With HSE, we obtain for a Mg–Ge defect pair (Mg_{In}–Ge_{In}) in bixbyite In2O3 (ground-state configuration in each charge state) (remark: not checked against measurements) an Ω_rel at q = 0 of -14.9 Å³, a biaxial strain coefficient of the defect formation energy ((001) plane, tensile positive), lowest value over all orientations, charge state 0 of 155 meV/%, a (dE_f/dε_∥)_max over orientations, (001) biaxial strain, tension positive, q = 0 of 167 meV/%, a rate of change of the formation energy with uniaxial-stress tensile strain along [110], q = 0, lowest value over orientations of 32 meV/% and a dE_f/dε for uniaxial stress ∥ [110] (ε > 0 in tension, q = 0, max. over orientations) of 81 meV/%.

Calculations on Bi incorporated on the Al sublattice in Al3Sc (Pm-3m) with r²SCAN (remark: not checked against measurements) yield a solution energy of Bi relative to bulk Bi and bulk Al of 1.78 eV.

With r²SCAN, we obtain for Co incorporated on the Ti sublattice in tetragonal SrTiO3 (N↑ − N↓ equivalent to 4 μB at q = -1 and 3 μB at q = -2) (remark: the spin is unsure; a lower electronic state was found; depends on the cell's size; may include a distortion of the host itself; this method missed its lab check) a trap level Et − Ev (-/2-) of 1.35 eV and a trap depth Ec − Et (-/2-) of 0.95 eV.

With r2SCAN+rVV10, we obtain for an O atom (bonded to C) of intact adsorbed CO on aminated m-HfO2(001) with 3.8 bridging NH2/nm² and 3.8 bridging OH/nm² (adsorbed at an areal density of 0.95/nm²) (remark: the surface is metastable, as it has a lower form) a d_O-C of 1.13 Å and a z coordinate relative to the highest non-hydrogen atom of the slab without adsorbate of 2.2 Å.

Calculations on the gas-phase protolysis ZrCl4 + CH3CH(CH3)OH → Zr(CH3CH(CH3)O)Cl3 + HCl with PW6B95-D3(BJ)//ωB97X-D3(BJ) (remark: the same calculation in ωB97M-V missed its lab check on activation energies) yield a Δ‡H at 298 K (singlet PES, referenced to separated reactants) of -3.2 kJ mol⁻¹.

Calculations on aqueous [Ti(C6H5O)(OH)(H2O)4]²⁺ (octahedral, singlet, ligand bound by 1 phenolic O; ligand, in any protonation state: phenolate) with B3LYP-D4/C-PCM with no outer waters yield a maximum harmonic frequency ω_max of 3820 1/cm.

With GGA-PBEsol, we obtain for the polar Pca2₁ phase of HfO2 with 6.25 cat.% Y and 6.25 cat.% Nb (film orientation (001), biaxial strain 0%, one Hf28Y2Nb2O64 SQS, switching path: uniform, via Pbcm, oxygen through the cation planes) (remark: the same calculation in r2SCAN+rVV10 missed its lab check; real films switch at far lower fields) a homogeneous-switching coercive field from the path's steepest slope, forward of 17.9 MV/cm and an intrinsic switching field from the maximum slope of the energy path, backward of 17.8 MV/cm.

Calculations on the reaction Fe(CH3)3* → Fe vacancy + Fe(CH3)3(g) at a top Fe atom (originally bonded to 5 F) on FeF3(01-12), fivefold site (cell area 1.33 nm²) with RPBE//r2SCAN+rVV10 (remark: not checked against measurements; a state may be metastable; its electronic state is in doubt) yield a ΔE_des of the etch product of 2.80 eV.

With r2SCAN+rVV10, we obtain for a single Bi_ad on clean Al2O3(0001) (α phase) a shortest distance to an O atom at the most stable adsorption site of 2.29 Å, an adatom z coordinate at its ground-state site, with the clean surface's topmost atom at z = 0 of 2.11 Å, a Bader partial charge at the energetically preferred site of 0.02 e and an adatom local spin magnetic moment, magnitude, by Hirshfeld analysis at the energetically most favourable site of 0.87 μ_B.

With HSE06 ΔSCF on r2SCAN+rVV10 geometries, we obtain for a surface Al atom (bonded to F and 3 N; 1.7 Å below the adsorbate-free surface's top heavy atom; one of 2 alike) beside reacted InMe3 (split into C2H6In (on Al and F) and CH3 (on Al)) on partially F-terminated AlN(0001) (three F to every four top Al atoms) (adsorbed at an areal density of 1.00/nm²) (remark: its lab check passed, but had no case like this; the slab has an unscreened polarization field; the slab's own field lowers the top's lines by roughly 0.55 eV against the substrate's; its calibration, in a metal, may not carry over; other products may be lower) an Al 2p3/2 core ionization energy (relative to the vacuum level of the surface with no adsorbate, calibrated using one experimental peak) of 79.55 eV.

With rev-vdW-DF2, we obtain for the band of the Si-O stretch of OH bonded to Si (mixed with the motion of the slab's own bonds; the 3rd highest in wavenumber of 3 such; one mode per cell) at the reacting site after the step O-H* + HfCl4 → O-HfCl3* + HCl on α-quartz SiO2(10-10) with a vicinal silanol density of 7.6 nm⁻² (simulation cell of 1.3 nm²) (remark: not checked against measurements; the product may have lower forms) an infrared intensity per cell for polarization perpendicular to the surface of 5.8 km/mol.

With r²SCAN, we obtain for Ir on C's site in V2AlC (P63/mmc) an Ir magnetic moment of 0 μ_B, a V_rel of 21.4 Å³, a shortest iridium-vanadium distance of 2.22 Å and a shortest iridium-aluminum distance of 2.68 Å.

With harmonic transition-state theory on rev-vdW-DF2, we obtain for the MoF5* → MoF4* + F* step on Si-terminated Mo3Si(110) at a CH3 precoverage of 5.9 nm⁻² (A = 1.35 nm²) (remark: this method missed its lab check on clean surfaces' barriers; the surface itself rearranges; the layer rearranges into a higher form than its reference, and a lower one may exist; may be too fast, as any rise to the separated fragments isn't counted; further bonds break past the saddle) a log10(sr) at 300 °C, with sr the reactive sticking coefficient without blocking by the layer of 0.0.

Calculations on [Hf(C6H4NO2)(OH)5]²⁻(aq) (pentagonal bipyramidal, singlet, ligand bound by 1 carboxyl O and 1 ring N; ligand, in any protonation state: picolinate) with ωB97M-V/SMD//B3LYP-D4 with 12 explicit outer waters yield a total IAO charge on the outer water molecules of -0.79 e.

With HSE, we obtain for a Si dangling bond (backed by two O and one Si) near the interface of SiO2 on Si(110) (1.4 Å into the amorphous SiO2 from interface 1, total charge 0, reaction: Si-H + HCl → Si-Cl + H2) (remark: one path at one site in one model; the products have a lower arrangement; not checked against measurements) a product-state energy referenced to the isolated neutral passivated defect and gaseous HCl of 0.26 eV.

Calculations on an O atom (neighbours Zn at 1.97 Å (which has 4 O), Zn at 2.06 Å (5 O), In at 2.17 Å (6 O), Zn at 2.41 Å (4 O); 2.59 Å from the defect) at an O vacancy with one H 2.6 Å away (charge -1; as H on metal; the missing O was bonded to 2 In and 1 Zn; the metals nearest to the vacant site are Zn at 1.7 Å, In at 1.7 Å, In at 1.9 Å, In at 3.2 Å and Zn at 3.7 Å) in amorphous In-Zn oxide (In:Zn = 1:2) with LAK on r2SCAN geometries (remark: such values missed their lab check; a learned potential made the glass; metals trap two of the electrons, and in HSE06 such forms are almost never as stable as charge +1) yield a ¹⁷O quadrupole coupling constant (C_Q) of -3.06 MHz and a η (EFG) of 0.79.

With r2SCAN+rVV10, we obtain for a shorted metal-ferroelectric-metal structure of Pca2_1 Hf0.5Zr0.5O2(111) with Ru(0001) as top and bottom electrodes (6 cation planes thick, ordered alloy, hcp Ru strained to fit the film, abrupt single-domain model, polarization counted from cubic fluorite, with W in place of the metal of the electrode's first plane at its top interface, polarized toward the top interface, planes counted from the interface that the polarization points away from) (remark: not checked against measurements; the film became distorted at an interface) an avg. cation Bader charge, cation plane no. 1 of 2.56 e, an avg. cation Bader charge, cation plane no. 2 of 2.67 e, an avg. cation Bader charge, cation plane no. 3 of 2.67 e, an avg. cation Bader charge, cation plane no. 4 of 2.67 e, an avg. cation Bader charge, cation plane no. 5 of 2.67 e and an avg. cation Bader charge, cation plane no. 6 of 2.39 e.

With GGA-PBEsol, we obtain for the band of the bend of OH bonded to Al and In (mixed with the bend of OH bonded to Ga and In; the higher in wavenumber of 2 such; one mode per cell) at the reacting site after the step O-H* + O-AlCl2* → (O)2AlCl* + HCl (earlier: AlCl3 monomer binds at O-H and loses Cl as HCl) on amorphous InGaZnO4 surface carrying 6.9 × 10¹⁴ OH/cm² (simulation cell of 1.2 nm²) (remark: not checked against measurements; one small patch, and a learned potential made the glass; other bonds also changed, which the equation doesn't show; the product may have lower forms) an infrared intensity per cell for polarization perpendicular to the surface of 17 km/mol.

Calculations on a Ti–Al defect pair (Ti_{Hf}–Al_{Si}) in zircon-type HfSiO4 (charge 0, spin 1/2, about Cs symmetry, nucleus: O with 1 Si at 1.63 Å and 2 Hf at 2.11 to 2.29 Å, 2.85 Å from the atom with the most spin, mean of 2 alike) with PBEsol on HSE06 geometries yield a ¹⁷O isotropic hyperfine coupling constant of -1.61 MHz, a uniaxial hyperfine constant b of the oxygen-17 nucleus (A∥ = a + 2b) of -5.05 MHz and a spin density integrated over the atom's Voronoi cell of 0.031 electrons.

With r2SCAN with half a core hole, we obtain for an O atom (neighbours Ga at 1.83 Å (which has 4 O), Zn at 2.04 Å (4 O), In at 2.13 Å (5 O), Zn at 2.32 Å (4 O); 2.01 Å from the defect) at an O vacancy (charge +2; the missing O was bonded to 1 In, 1 Ga and 2 Zn; nearest metals Zn at 1.9 Å, In at 2.4 Å, Zn at 2.8 Å, Ga at 2.8 Å and Ga at 3.6 Å) in amorphous In-Ga-Zn oxide (In:Ga:Zn = 2:1:1) (remark: such values missed their lab check; a learned potential made the glass; includes a lasting rearrangement of the glass) a change in oxygen K-edge X-ray absorption onset energy from that of the same atom without the defect of 0.58 eV and a shift in the center of gravity of the O K-edge absorption relative to the same atom without the defect of -0.46 eV.

With harmonic transition-state theory on rev-vdW-DF2, we obtain for Al(CH3)2Cl* + ZrBr4* → Al(CH3)2BrCl* + ZrBr3* on the Al-terminated (110) surface of D0₂₃ ZrAl3 (remark: this method missed its lab check on barriers; the saddle is only one stage's, and another may be higher; a much lower path may exist; DFT didn't follow the whole path) a log10 of the forward rate constant in site⁻¹ s⁻¹ at 200 °C and unit coverages of -5.8, a log10 of the forward rate constant in site⁻¹ s⁻¹ at 300 °C and unit coverages of -2.4, a log10 of the forward rate constant in site⁻¹ s⁻¹ at 400 °C and unit coverages of 0.0 and a log10 of the reverse rate constant in s⁻¹ at 300 °C, per site at unit coverages of 3.5.

Calculations on B on Ga's site at the Ga core of the 30° Shockley partial in GaAs (F-43m) (Burgers vector 1/6⟨112⟩, line along ⟨110⟩, glide plane (111), core structure: glide set, with its core atoms paired along the line, one defect per 16.0 Å of line) with r²SCAN (remark: this method missed its lab check in Si) yield a binding energy to the dislocation (positive = attractive) at a Fermi level 0.18 eV above the VBM of 0.37 eV and a binding energy to the dislocation (positive = attractive) at a Fermi level 0.88 eV above the VBM of 0.37 eV.

With r2SCAN+rVV10, we obtain for the band of the antisymmetric W-O stretch of O bonded to Si and three W (the lower in wavenumber of 2 such; one mode per cell) at the reacting site after the step SiMe3(NMe2) → SiMe3* + NMe2* on W(110), with half a layer of O in threefold hollows (2×1) (1.1 nm² cell) (remark: such values missed their lab check in r2SCAN+rVV10; the product may have lower forms) a harm. freq. of 352 1/cm and a harmonic freq. (deuterated, H → D) of 336 1/cm.

Calculations on gaseous Y(NCO)2 (name: bis(isocyanato)yttrium) with ωB97M-V//ωB97X-D3(BJ) (remark: not checked against measurements) yield an adiabatic electron affinity (EA_a) of 1.65 eV.